DFT results

MnFe8Pt3Pd4 (P4mm) / GGA-PBEsol / calculated density: 11.93 g/cm^3 / average distance from each atom to its closest neighbor: 2.630 angstrom / unit-cell edge length a: 2.675 angstrom / c: 29.43 angstrom / mean radius of the first coordination shell around the platinum site: 2.685 angstrom
Cs8AgAuBr6 (Immm) / HSE / ΔHf: -1.49 eV atom⁻¹
PtZnC4N4 (P42/mcm), at 3 GPa / r²SCAN / conduction-band effective mass: 1.58 m_e
PtSeO4 (Cmcm), at 7.5 GPa / evGW@r2SCAN / calculated energy band gap: 2.01 eV
alpha-TeO2 (P41212), -2% [001] uniaxial strain / TM / strain energy Es: 2.279 meV atom⁻¹ / uniaxial normal stress (compression negative): -2.387 GPa
guanajuatite (Bi2Se3), under biaxial strain of -0.75% in the (001) plane / r²SCAN / longest Se–X distance (X = first-shell neighbor): 3.208 angstrom / out-of-plane strain ε⊥ for the (001) orientation: 0.489 %
TaVSi2 (R-3m) / r²SCAN / calculated density: 7.648 g/cm^3 / average distance from each atom to its closest neighbor: 2.472 angstrom / unit-cell edge length a: 3.556 angstrom / c: 17.13 angstrom / average distance from the V site to its 6 nearest neighbors: 2.441 angstrom
CoSe2 (C2/m) / r2SCAN+SOC / density of states within about 0.2 eV of the Fermi energy: 0.304 states/eV per atom
CoNi (Pmma), under 20 GPa pressure / r²SCAN / calculated energy band gap: 0.00 eV
Sc5Pt4Li (P4/mmm) / PET-OMAD-S (machine-learned potential) / volume: 17.7 Å³ per atom
C14H18Ag2Cl4P2 (C2/m) / r2SCAN+D3(BJ) / ΔHf: -0.15 eV atom⁻¹
UNiP2 (P4/nmm) / GGA-PBEsol / bulk elastic modulus: 158 GPa